Computed values

| formula | space group | system | method | remark | result |
|---|---|---|---|---|---|
| Ru | P63/mmc, No. 194 | B-C pair (interstitial B and interstitial C), 96-site supercell, 2.74 Å apart, sharing 2 host neighbours, B beside 6 Ru, C beside 6 Ru | r²SCAN | not checked against measurements; may not be converged with the cell's size | binding energy E_b (positive values indicate an attractive interaction) -0.232 eV |
| Mo | Im-3m, No. 229 | Si-Cl pair (Si on Mo's site and Cl on Mo's site), 108-site supercell | r²SCAN | this method missed its lab check on indium's pairs in Cu and Ag; may not be converged with the k-mesh | binding energy E_b in the most energetically favorable arrangement identified (positive values indicate attraction) 0.052 eV |
| one Br atom on free-standing monolayer h-BN with a six-atom pore (one ring) whose 6 edge atoms are each terminated by one H | - | - | rev-vdW-DF2 on r2SCAN+rVV10 geometries | barely checked against measurements | E(host) + E(free atom) − E(host + atom) at the lowest-energy site 0.69 eV; energy relative to ½ Br2, at its deepest site 0.55 eV; deepest-site energy referenced to an adatom on the defect-free sheet -0.10 eV |